DFT results

YAuZn (P63/mmc) / r2SCAN meta-GGA / ħω_p: 4.75 eV / Fermi velocity vF (rms): 5.28 ×10⁵ m/s / ρ0λ product: 12.2 ×10⁻¹⁶ Ω m² / minimum plasma energy ħω_p: 4.68 eV / largest intraband plasma frequency: 4.89 eV / ρ × λ (best axis): 10.8 ×10⁻¹⁶ Ω m²
ScCrZn4 (F-43m) / r2SCAN meta-GGA / ħω_p: 2.98 eV / Fermi velocity vF (rms): 4.84 ×10⁵ m/s / ρ0λ product: 28.5 ×10⁻¹⁶ Ω m² / degree of transport spin polarisation: -96 %